1. aqueous reaction H2O + C6H10O3Si2 (SMILES O[Si](O)(O[SiH3])c1ccccc1) → SiH3(OH) + C6H8O3Si (SMILES O[Si](O)(O)c1ccccc1), non-ionized species at 1 mol·L⁻¹ in pure water, solvent not modeled explicitly: LC-ωPBE-D3(BJ)/SMD//B3LYP-D4 (remark: checked against only a few measurements) reaction Gibbs energy ΔrG at 25 °C 8.6 kJ mol⁻¹
2. amorphous indium gallium zinc oxide with an atomic ratio of In:Ga:Zn = 10:1:1, O atom (bonded to 2 In, 1 Ga and 1 Zn; 3.24 Å from the defect) at interstitial H (charge -1; as a hydroxyl; nearest metals In at 2.5 Å, In at 2.6 Å, In at 2.7 Å, In at 2.7 Å and In at 3.0 Å): LAK on r²SCAN geometries (remark: such values missed their lab check; a learned potential made the glass; it may ionize in a larger cell; metals trap two of the electrons, and in HSE06 such forms are almost never as stable as charge +1; includes a lasting rearrangement of the glass) ¹⁷O quadrupole coupling C_Q (eQV_zz/h) -0.84 MHz
3. amorphous indium gallium zinc oxide with an atomic ratio of In:Ga:Zn = 1:3:6, Zn atom (bonded to 5 O at 1.98 to 2.19 Å), quenched structure 5, no defects: LAK on r²SCAN geometries (remark: such values missed their lab check; a learned potential made the glass) ⁶⁷Zn C_Q 10.0 MHz
4. Nb_Cu in CuAl₂(001) (θ phase, Al-terminated, site depth 1.0 Å): RPBE on rescaled rev-vdW-DF2 geometries (remark: the same calculation in rev-vdW-DF2 missed its lab check on pure metals; reference state: a whole plane shifted sideways, so it may depend on the slab's size) segregation energy relative to the equivalent site 3.5 Å below the surface (negative if this site is favored) -0.63 eV
5. oxygen vacancy with incorporated sulfur near the interface between amorphous HfO₂ and the amorphous In₂O₃ beneath it, 6.5 angstroms inside the In₂O₃ (amorphous) from interface 1: HISS (remark: one site in one model; includes a wider rearrangement of the stack; the same calculation in HSE06 missed its lab check) (+3/+2) charge transition level above the a-In₂O₃ VBM 1.13 eV
6. AlH(CH₃)₂I(ads) → AlH(CH₃)₂(ads) + I(ads) on Al/Cu-terminated η2-CuAl(001) in the b < c < a axis setting: harmonic transition-state theory on optB88-vdW//rev-vdW-DF2 (remark: the same calculation in rev-vdW-DF2 missed its lab check on barriers) decadic logarithm of the forward rate coefficient in s⁻¹ at 200 °C 7.8, decadic logarithm of the forward rate coefficient in s⁻¹ at 300 °C 8.6, decadic logarithm of the forward rate coefficient in s⁻¹ at 400 °C 9.1, 300 °C reverse rate constant per site at unit coverages, log10(k/s⁻¹) 8.2
7. cleavage of AlHI* into AlI* + H* on a D0₂₃ ZrAl₃(110) slab terminated by Al: RPBE//rev-vdW-DF2 (remark: this method puts whole depositions too far uphill) reaction energy relative to isolated adsorbed species, without coadsorbate interactions 0.07 eV
8. ZrN (Fm3̄m), germanium diffusing by the vacancy mechanism, on the N sublattice, in a pair with one N vacancy: DFT-r2SCAN q_Bader(Ge) at the transition state -1.54 e, magnetic moment of Ge at the transition state 0 Bohr magnetons, transition-state relaxation volume 18.9 Å³, shortest Ge-Zr interatomic distance at the saddle point 2.28 Å, shortest Ge-N interatomic distance at the saddle point 2.95 Å
9. H-passivated InN(0001), reaction H2O(g) + H* → OH* + H2(g) (exchange with a surface group; the molecule's H atom bonds to the surface group's H atom, and the rest of the molecule stays on the surface) at a surface In atom, 0.75 ML H coverage, 1.30 nm² surface cell: r²SCAN+rVV10 (remark: not checked against measurements) adsorption energy before reaction (negative if bound) -1.17 eV, reaction energy from separated reactants to separated products -0.66 eV, energy of reaction from isolated reactants to adsorbed products, before any product desorbs -0.75 eV, desorption energy of the gas-phase product 0.09 eV
10. Ca interstitial defect in hydrogenated amorphous silicon nitride with excess Si (SiN:H, 13 at.% H), q = 0, ensemble mean over amorphous models, lowest-energy site in each: HSE06 on r²SCAN geometries (remark: not checked against measurements; the glass is a bond-switching model) solution energy relative to an isolated Ca atom -2.66 eV
11. Zn₂SiO₄ in the amorphous state, reaction Si-O + HCl → Si-Cl + H-O of one molecule with one Si-O bond, local environment of one typical 1.61 Å bond: 4 O around the attacked Si, 1 Si and 2 Zn around the leaving O, whose remaining bonds make 108° and 143° with that bond: r²SCAN on r²SCAN+rVV10 geometries (remark: the same calculation in r2SCAN+rVV10 missed its lab check on reaction energies; a learned potential made the glass; other bonds change too; the search is unsure in glasses with a metal; the molecule falls apart with no barrier; the attacked bond doesn't fully break; includes a lasting rearrangement of the glass) net reaction energy E_rxn (reference: molecule in vacuum and empty glass matrix, negative values favorable) 1.27 eV
12. amorphous In-Zn oxide (In:Zn = 2:1), O atom (bonded to 2 In and 2 Zn; 3.52 Å from the defect) at interstitial H (charge +1; as a hydroxyl; nearest metals Zn at 2.4 Å, In at 2.6 Å, Zn at 2.8 Å, In at 2.9 Å and In at 2.9 Å): DFT-r2SCAN (remark: such values missed their lab check; a learned potential made the glass) ¹⁷O quadrupole coupling C_Q (eQV_zz/h) 1.42 MHz, quadrupolar asymmetry 0.11
13. F–Si(100)(2×1) with one Si–F bond per dimer atom, Al atom (bonded to 2 C and Cl, and to F of the surface) of intact adsorbed AlMe2Cl, surface concentration Γ = 0.85 nm⁻²: r²SCAN+rVV10 (remark: at best metastable, as a reacted form is lower) shortest Al–C bond 1.93 Å, d_max(Al–C) 1.94 Å, interatomic distance between bonded Al and Cl atoms 2.20 Å, r(Al_ads–F_surf) 1.96 Å, vertical distance above the highest heavy atom of the adsorbate-free surface 1.2 Å
14. a single Na adatom on monolayer WS2: r²SCAN+rVV10 (remark: this method missed its lab check on metal adatoms) ΔE_ads from the free atom (negative = exothermic) -0.937 eV
15. 4H-SiC, selenium-for-carbon substitution, 4H polytype, charge +1, spin 1/2, on the hexagonal site of C, about Cs symmetry, nucleus: C with 4 Si at 1.87 to 1.89 Å, 3.17 Å from the atom with the most spin: r²SCAN on HSE06 geometries site spin magnetisation (Voronoi-cell integration) 0.024 electrons
16. Si₄₀C₄₄H₆₀ model of a-SiC:H at 42 at% H, reaction Si-C + HBr → Si-Br + H-C of one molecule with one Si-C bond, bond length 1.89 Å, site chosen for a low product, attacked atom Si (4 C), leaving atom C (1 H, 3 Si, at 84°, 113° and 116° to the bond): r²SCAN+rVV10 (remark: this method missed its lab check on reaction energies; the glass is a bond-switching model) free energy change of the reaction at 25 °C with every gaseous species at 1 bar -0.91 eV, free energy change of the reaction at 400 °C with every gaseous species at 1 bar -0.32 eV, free energy change of the reaction at 900 °C with every gaseous species at 1 bar 0.45 eV
17. amorphous In-Ga oxide (In:Ga = 1:5), O atom (bonded to 3 Ga; to 4 Ga without the defect; 2.50 Å from the defect) at interstitial H (charge -1; as a hydroxyl; nearest metals Ga at 2.5 Å, Ga at 2.5 Å, Ga at 2.6 Å, Ga at 2.6 Å and Ga at 3.0 Å): HSE06 on r²SCAN geometries (remark: such values missed their lab check; a learned potential made the glass; metals trap two of the electrons, and in HSE06 such forms are almost never as stable as charge +1) ¹⁷O quadrupole coupling C_Q (eQV_zz/h) 4.67 MHz
18. hexagonal La₂O₃, germanium-aluminum pair (Ge_{La}–Al_{La}), q = 0, S = 1/2, approximately C1 symmetry: DFT-HSE06 (remark: this charge is never the stable one) summed spin population Σρ(Al) 0.01 electrons, summed spin population Σρ(Ge) 0.51 electrons, summed spin population Σρ(La) 0.03 electrons, summed spin population Σρ(O) 0.45 electrons
19. AlN(0001) with 3/4 ML of F (1 ML = one per top-layer Al atom), surface Al atom (bonded to 3 N, and to C of the adsorbate; 1.8 Å below the adsorbate-free surface's top heavy atom) beside reacted ZnEt2 (split into C2H5Zn (on F) and C2H5 (on Al)), surface concentration Γ = 1.00 nm⁻²: PBEsol ΔSCF on r²SCAN+rVV10 geometries (remark: its lab check passed, but had no case like this; the slab has an unscreened polarization field; the slab's own field lowers the top's lines by roughly 0.55 eV against the substrate's; its calibration, in a metal, may not carry over; other products may be lower) Al 2p3/2 core-level binding energy (CLBE, from the surface's pre-adsorption vacuum level, aligned to one measured peak) 80.30 eV
20. theta-Al₂O₃, hydrogen-nitrogen pair (Hᵢ–N_{O}), charge +1, spin 1/2, on the O site with 3 Al at a mean 1.79 Å, about C1 symmetry, nucleus: Al with 3 O at 1.72 to 1.85 Å and 1 N at 1.82 Å, 1.82 Å from the atom with the most spin: PBEsol on HSE06 geometries (remark: this charge is never the stable one) quadrupole coupling constant CQ(²⁷Al) 12.9 MHz, site spin magnetisation (Voronoi-cell integration) 0.006 electrons
21. ferroelectric orthorhombic HfO₂, yttrium-titanium pair (Y_{Hf}–Ti_{Hf}), charge 0, spin 1/2, about C1 symmetry, nucleus: Hf with 7 O at 2.03 to 2.25 Å, 2.25 Å from the atom with the most spin: PBEsol on HSE06 geometries (remark: a lower, rearranged state exists; the electron may be partly the host's own) site spin magnetisation (Voronoi-cell integration) -0.004 electrons
22. the gas-phase addition OsO4 + GeH4 → OsO2(GeH3O)(OH): ωB97X-D3(BJ) q(Os) (Hirshfeld, reactant 1) 0.97 e, bond distance d(H–Ge) (reactant 2, reacting bond) 1.53 Å, second-reactant Mayer bond order for the H–Ge bond that undergoes reaction 0.96
23. β-Si₃N₄(101̄0) functionalized with NH₂ at 4.5/nm² and NH at 4.5/nm², band of the N-H stretch of hydrogen-bonded NH2 bonded to Hf and Si (one mode per cell) at the reacting site after the step N-H* + Hf(NMe2)4 → N-Hf(NMe2)3* + HNMe2, 1.3 nm² per periodic cell: DFT-PBEsol (remark: the product may have lower forms) average bond length for the stretching mode 1.053 Å
24. transition state 2 of the Si(OSiH₃)F₂-OSiH₃ + HF₂⁻ reaction in aqueous solution (Si–O scission, cluster model of SiO₂), no further explicit waters, etchant at 1 mol/L, associative path; at this point: Si-F forms and H transfer: ωB97M-V/SMD//B3LYP-D4 Wiberg bond order between the central Si and the leaving O 0.65, IAO charge on the central Si atom 1.98 e, IAO partial charge of the leaving oxygen atom -1.03 e, WBI of the forming Si–F bond 0.21
25. SiH₂I₂ adsorbed on the Si-terminated Mo₃Si(110) surface precovered with 8.9 Si atoms/nm², slab cell with a surface area of 1.35 nm²: optB88-vdW//rev-vdW-DF2 (remark: the same calculation in rev-vdW-DF2 missed its lab check on clean surfaces) energy of adsorption (negative = exothermic) -0.76 eV
26. hexagonal InN (P63mc) in which Sn substitutes for 1.39% of the In (dopant concentration 4.5×10²⁰ cm⁻³), regularly spaced neutral dopants, constrained to the pristine r2SCAN cell, no SO coupling: LAK on r²SCAN geometries (remark: not checked against measurements) Fermi energy measured from the bottom of the conduction band 1.179 eV
27. C (Fd-3m), Se on C's site, charge -1, spin 1/2, about Cs symmetry, nucleus: C with 3 C at 1.51 to 1.52 Å and 1 Se at 1.87 Å, 1.87 Å from the atom with the most spin, the lower in isotropic coupling's size of 2 such: DFT-HSE06 (remark: this charge is never the stable one; probably depends on the cell's size) smallest-magnitude principal component of the carbon-13 HFC tensor 124 MHz, middle principal component of the carbon-13 HFC tensor (ordered by magnitude) 124 MHz, ¹³C hyperfine principal value Azz (largest in magnitude) 145 MHz, core spin-polarisation contribution to the ¹³C Fermi contact term -5.81 MHz
28. InGaZnO₄ (P2/m), zinc-nitrogen pair (Zn_{Ga}–N_{O}), ordered-cation cell, O site, neighbours 2 Ga + 2 Zn, d_avg = 1.99 Å, M = 2 μB (q = +2), M = 1 μB (q = +1), metastable at q = +1: HSE06 + one-dimensional multiphonon theory (remark: one charge is never the lowest (negative U); other routes probably dominate; such values missed their lab check badly, and real capture can be far faster) electron capture cross section by direct multiphonon emission at 300 K for the defect in charge state +2 9.4e-17 cm², electron capture cross section by direct multiphonon emission at 150 K for the defect in charge state +2 1.8e-16 cm², electron capture cross section by direct multiphonon emission at 450 K for the defect in charge state +2 6.1e-17 cm², electron capture coefficient Cn at 300 K by direct multiphonon capture, initial charge state +2 2.2e-09 cm³/s, thermal activation energy of σn near 300 K, electron capture at q = +2 -0.03 eV
29. 2×1 reconstruction of the clean Ge(001) surface, reaction SiH2Br2(g) → SiH2Br* + Br* (dissociative adsorption; the two halves go to facing atoms of two dimer rows) at whichever two nearby dimer atoms give the lowest path (bare Ge and bare Ge), in-plane supercell area 2.56 nm²: rev-vdW-DF2//r²SCAN+rVV10 (remark: not checked against measurements) adsorption energy before reaction (negative if bound) -0.49 eV, reaction energy with the separated reactants as the zero of energy, to the product -1.30 eV, energy of the product at the best site found, relative to the separated reactants -1.40 eV
30. Ca at the Cu Σ3 (111)[11̄0] symmetric tilt GB (fcc), 0.66 nm² per solute atom: RPBE (remark: only its sign in r2SCAN was checked against measurements) Rice-Wang ΔW_sep per solute, most favorable free-surface site on either side of the fracture (< 0 embrittling) -1.95 eV
31. post-reaction complex of the ligand exchange Mo(CH₂CHCH₂)₄ + AlH₃ → MoH(CH₂CHCH₂)₃ + AlH₂(CH₂CHCH₂) in the gas phase, spin multiplicity 1: PBE0-D3(BJ)//ωB97X-D3(BJ) (remark: not checked against measurements) 298 K enthalpy referenced to the isolated reactants -152.2 kJ mol⁻¹
32. Ga₂O₃ in the amorphous state, Ga atom (bonded to 5 O; 3.71 Å from the defect) at an O vacancy holding one H (charge +1; as H on metal; the missing O was bonded to 3 Ga; nearest metals Ga at 1.7 Å, Ga at 1.9 Å, Ga at 2.8 Å, Ga at 2.9 Å and Ga at 3.2 Å): LAK on r²SCAN geometries (remark: such values missed their lab check; a learned potential made the glass) ⁷¹Ga NMR quadrupolar coupling parameter C_Q 18.0 MHz